Calculations on a 3-atom Ru cluster on TiN(111), with a full layer of O in the places of the next N (lowest form found, unreacted with the surface) with r²SCAN+rVV10 (remark: this method missed its lab check; rests on an intact structure that is metastable against reacting with the surface; its magnetic state differs between methods; an idealized termination) yield an energy to remove one atom from the cluster as an isolated adatom of 1.41 eV. With r²SCAN+rVV10, we obtain for Ag_5 on H-terminated Si(100)-(2×1), one H per dimer atom (putative global minimum, unreacted with the surface) (remark: this method missed its lab check; rests on an intact structure that is metastable against reacting with the surface) an energy to remove one atom from the cluster as an isolated adatom of 0.91 eV. With DFT-PBEsol, we obtain for a 6-atom Nb cluster on monolayer MoS2 (lowest form found, unreacted with the surface) (remark: the same calculation in r2SCAN+rVV10 missed its lab check; rests on an intact structure that is metastable against reacting with the surface) an energy to remove one atom from the cluster as an isolated adatom of 3.47 eV, a fragmentation energy into adsorbed clusters of 4 and 2 atoms of 3.69 eV and a fragmentation energy into adsorbed clusters of 3 and 3 atoms of 3.24 eV. With r²SCAN+rVV10, we obtain for a cluster of 5 Al atoms on the bare GaAs(110) surface (putative global minimum, unreacted with the surface) (remark: this method missed its lab check; may include a change of the surface itself; the flat form isn't level) an energy to remove one atom from the cluster as an isolated adatom of 0.80 eV. With r²SCAN+rVV10, we obtain for 4-atom tungsten cluster on the (0001) surface of titanium (putative global minimum, unreacted with the surface) (remark: this method missed its lab check; rests on an intact structure that is metastable against reacting with the surface; the slab's magnetism may be an artefact) an energy to remove one atom from the cluster as an isolated adatom of 1.54 eV. With rev-vdW-DF2, we obtain for a 6-atom Ni cluster on hydroxylated α-Al2O3(0001), with 15.3 bridging OH per nm² (lowest form found, unreacted with the surface) (remark: the same calculation in r2SCAN+rVV10 missed its lab check; may include a change of the surface itself; the program warned about an electronic state; a cluster changed between flat and heaped in this method; the flat form isn't level) an energy to remove one atom from the cluster as an isolated adatom of 2.17 eV. Calculations on a cluster of 6 Ta atoms on the bare TiC(100) surface (putative global minimum, unreacted with the surface) with r²SCAN+rVV10 (remark: this method missed its lab check; a larger cell may hold a lower, longer shape; rests on an intact structure that is metastable against reacting with the surface; the program warned about an electronic state) yield an energy to remove one atom from the cluster as an isolated adatom of 1.94 eV and a fragmentation energy into adsorbed clusters of 3 and 3 atoms of 2.87 eV. Calculations on a cluster of 5 Co atoms on Ru(0001) precovered with 0.25 ML of O at hcp sites in a (2×2) pattern (putative global minimum, unreacted with the surface) with RPBE (remark: the same calculation in r2SCAN+rVV10 missed its lab check; a larger cell may hold a lower, longer shape; rests on an intact structure that is metastable against reacting with the surface) yield an energy to remove one atom from the cluster as an isolated adatom of 0.71 eV. Calculations on a 3-atom Ru cluster on α-cristobalite SiO2(101) with 4.9 Si-CH3 per nm² (lowest form found, unreacted with the surface) with r²SCAN+rVV10 (remark: this method missed its lab check; may include a change of the surface itself; rests on an intact structure that is metastable against reacting with the surface) yield an energy to remove one atom from the cluster as an isolated adatom of 3.39 eV.